HSE06 gives GaPt2CaSi (#107) a lowest optical-branch frequency at the BZ center (negative for an imaginary mode) of 82.99 cm⁻¹.
PET-OMat-S (machine-learned potential) gives InGa3AlN5 (R3m) (remark: without LO-TO splitting) an ω_max(Γ) of 746 cm⁻¹.
r²SCAN0 gives In2AlN3 (#44) a theoretical minimum direct energy gap of 2.532 eV.
HSE12s predicts that AlMoB4 (#191) has a theoretical energy gap of 0.00 eV.
PBEsol predicts that half-Heusler PtScSb (-3% biaxial strain in the (110) plane) has a ΔE vs. the undeformed cell of 29.55 meV per atom and a half-trace of the in-plane stress tensor (compression negative) of -7.910 GPa.
PET-MAD-S 1.6 (machine-learned potential) gives Pb6S5Se (C2/m) (remark: without LO-TO splitting) an ω_max(Γ) of 223 cm⁻¹.
r²SCAN+SOC predicts that Zn4YMg (#71) has a ΔHf of -0.26 eV/atom.
OFR2 gives NiRh2Mg3 (#65) (remark: doubtful: it includes the strain energy of another functional's geometry) a ΔHf of -0.32 eV/atom.
HSE06 predicts that RhAg4 (I4/m) (-1.2% uniaxial strain along [001]) has a lowest optical-branch frequency at the BZ center (negative for an imaginary mode) of 103.9 cm⁻¹.
HSE06 predicts that InAlPAs (R3m) (+0.5% biaxial strain in the (0001) plane) has a theoretical minimum direct energy gap of 2.028 eV.
LDA predicts that Hg3Cd2STe4 (#8) (-0.8% uniaxial strain along [010]) has a theoretical energy gap of 0.00 eV.
PBEsol gives Zr2CO (#166) an elastic Debye temperature θD of 593.4 K.
optB88-vdW gives Ni2LuMgP2 (#164) a DOS within ~0.2 eV of EF of 0.415 states/eV per atom.
PET-MAD-S 1.6 (machine-learned potential) gives GaMo2 (#139) an arithmetic mean of the Voigt and Reuss shear moduli of 81.67 GPa, a Hill-averaged Young's modulus of 210.1 GPa, an elastic stiffness c11 of 265.4 GPa, an elastic stiffness c12 of 120.9 GPa, an elastic stiffness c13 of 120.5 GPa and an elastic stiffness c33 of 223.2 GPa.
HSE06 predicts that ordered Sn0.125Si0.875 (#8) has a theoretical minimum direct energy gap of 1.059 eV.
PBEsol predicts that Al2CuTi3 (#10) has a room-temperature resistivity of 32.7 μΩ·cm.